{"formula": "a free-standing (001) film of 6 cation layers cut from tetragonal (P42/nmc) ZrO2", "case": "indexed on a 3.6 × 3.6 × 5.2 Å cell, at -3% biaxial strain, bare", "xc": "r2SCAN+rVV10", "remark": "not checked against measurements", "average metal–oxygen bond distance for surface O bonded to 2 cations [angstrom]": 2.00, "average Bader charge of surface O_2c [e]": -1.26, "average metal–oxygen bond distance for surface O bonded to 4 cations [angstrom]": 2.22, "average Bader charge of surface O_4c [e]": -1.33}
{"formula": "a free-standing (001) film of 8 cation layers cut from polar orthorhombic (Pca21) Hf0.5Zr0.5O2", "case": "polar axis c, Hf and Zr in alternate planes, with 1 × (OH⁻ added on the positive face and H⁺ added on the negative face) per 26 Å² cell", "xc": "r2SCAN+rVV10", "remark": "not checked against measurements", "mean cation–O bond length for 2-coordinate O on the positively polarized surface [angstrom]": 2.00, "mean Bader charge of 2-coordinate oxygen at the positively polarised face [e]": -1.29, "mean cation–O bond length for 4-coordinate O on the positively polarized surface [angstrom]": 2.21, "mean Bader charge of 4-coordinate oxygen at the positively polarised face [e]": -1.36, "average M–OH distance for OH bridging 2 metal centers on the P+ side [angstrom]": 2.24, "Bader charge averaged over OH species bonded to 2 cations at the surface with positive bound charge [e]": -0.71}